CsAg3ZrSe4 (space group P-43m)
functional: r²SCAN+rVV10 shifted to the HSE06 gap
zero-frequency electronic refractive index: 2.25
high-frequency dielectric constant: 5.07
refractive index n (λ = 589 nm): 2.40
photon energy at which the direct absorption coefficient reaches 1 μm⁻¹: 2.90 eV
computed absorption onset energy minus bandgap: 0.81 eV
photon energy at which the direct absorption coefficient reaches 10 μm⁻¹: 3.75 eV

Ra3In2O5Cl2 (space group I4/mmm)
functional: r²SCAN shifted to the HSE06 gap
zero-frequency electronic refractive index: 1.95
high-frequency dielectric constant: 3.79
refractive index n (λ = 589 nm): 2.00
long-wavelength Δn: 0.037
birefringence value (Δn) at λ = 589 nm: 0.047
photon energy at which the direct absorption coefficient reaches 1 μm⁻¹: 3.28 eV

AgC3N2H6S (space group P-1)
functional: r²SCAN+rVV10 shifted to the HSE06 gap
zero-frequency electronic refractive index: 1.84
high-frequency dielectric constant: 3.39
refractive index n (λ = 589 nm): 1.88
long-wavelength Δn: 0.339
birefringence value (Δn) at λ = 589 nm: 0.380
Abbe number (νd): 28

C8H7N5O2 (space group P-1)
functional: r²SCAN+rVV10 shifted to the HSE06 gap
zero-frequency electronic refractive index: 1.84
high-frequency dielectric constant: 3.40
refractive index n (λ = 589 nm): 1.94
long-wavelength Δn: 0.611
birefringence value (Δn) at λ = 589 nm: 0.763
Abbe number (νd): 10